First-principles data

- TaC (Fm3̄m), randomly distributed substitutional H on C sites, concentration 6% on the carbon sublattice, 2.9 per 100 sites overall: DFT (PBEsol) calculated density 14.6 g/cc, volume change relative to the perfect crystal with the same number of lattice sites (uncertainty at least 0.5 percentage points) -0.4 %
- adsorption system of H₂ on hydroxylated TiO₂(001) (anatase), 4.7 terminal OH nm^-2, not dissociated, surface concentration 0.78E14 cm-2: r2SCAN+rVV10 (remark: not checked against measurements; the real surface's reconstruction is left out) adsorption energy E_ads (negative = exothermic) -0.08 eV
- gas-phase dissociative ionization e⁻ + CF3OH → CF3O⁺ (much stretched) + H + 2 e⁻, parent molecule: trifluoromethanol: B2GP-PLYP-D3(BJ)//ωB97X-D3(BJ) (remark: this method's mean absolute error is over its lab check's limit; DFT may falsely share the charge between the ion's pieces) 0 K thermochemical limit for the reaction 17.71 eV
- W–O bond cleavage in WO₂(OH)-OWO₂OH (a cluster model of WO₃) by H₂O₂ in aqueous solution with the reagent's O–O bond left intact, with 3 extra explicit water molecules and 1 M etchant, route where the new group first attaches to the metal: PBE0-D3(BJ)/SMD//B3LYP-D4 (remark: this method missed its lab check; includes the metal's uptake of water; the metal may hold too few waters; forms with a further bridge, which can be much lower, were left out) G_rel of the reactant complex (RC) at 25 °C, with the infinitely separated reactants set to zero -27.0 kJ/mol, ΔG_TS1 relative to the sum of the isolated reactants (W–O bond making, T = 25 °C) -2.7 kJ/mol, ΔG for forming the first intermediate, with the bond unbroken and a new non-water ligand on the metal, from the separate reactants at 25 °C -17.9 kJ/mol, relative free energy of the second transition structure (H transfer) at 25 °C, with the sum of the isolated reactants set to zero 19.6 kJ/mol, second-intermediate free energy referenced to the free reactants (bond not yet broken, entering group other than water bonded to the metal, 25 °C) 10.9 kJ/mol, free energy of the third transition state (W-O bond breaking) with respect to the isolated reactants at 25 °C 24.6 kJ/mol
- near-interfacial O-DB (backed by 2 Hf, H added) in the amorphous HfO₂/1L-WSe₂ stack, depth in a-HfO₂ = 1.2 Å, relative to interface 2: HISS (remark: one site in one model; a lower structure may be missing; not checked against measurements) binding energy of H relative to a free H atom (positive if bound), charge state 0 before and after binding 5.34 eV, binding energy (positive if bound) relative to a free H atom (Fermi level at the VBM of monolayer WSe2) 4.70 eV, binding energy (positive if bound) relative to a free H atom (Fermi level at mid-gap of monolayer WSe2) 3.79 eV, binding energy (positive if bound) relative to a free H atom (Fermi level at the CBM of monolayer WSe2) 2.89 eV
- fluorinated MgO(111), with 13.1 bridging F per nm², recoil ejection of MgF from the surface, kick along the outward normal to the group MgF as a whole with ligands that it shared with its neighbours, which has 3 Mg-O, 2 Mg-F and 2 F-Mg bonds to the surface and whose Mg lies 0.96 Å below the highest atom, 0.91 nm² cell at 0 K, one trajectory after a recoil of 14.01 eV: r2SCAN molecular dynamics increase in potential energy at t = 56 fs 7.69 eV, increase in potential energy at t = 68.31 fs 8.63 eV, increase in potential energy at t = 80.33 fs 9.39 eV, increase in potential energy at t = 95.18 fs 10.06 eV, increase in potential energy at t = 113.89 fs 10.51 eV
- encounter complex in the gas-phase protolytic reaction of ZrCl₄ with HCOOH yielding Zr(HCOO)Cl₃ and HCl, spin singlet: ωB97X-D3(BJ) H–Cl distance (bond formed in the reaction) 2.11 Å, Mayer bond order (MBO) of the H–Cl bond created during the reaction 0.14
- amorphous Si3N4 with 4.3 NH2 and 4.3 NH per nm², reaction N-H* + HfCl4 → N-HfCl3* + HCl at a full inhibitor layer of 1,2,4-triazole (bound by triazole + NH2* → C2H2N3* + NH3; 3.4 per nm²), less one molecule per cell,, 1.16 nm² cell: r2SCAN+rVV10 (remark: not checked against measurements; its edge-sharing tetrahedra may be unusually reactive; one patch of a glass that a learned potential made; the slab has a lower form) energy change of reaction from isolated reactants to adsorbed products 0.27 eV, net reaction energy with reactants and products at infinite separation 0.54 eV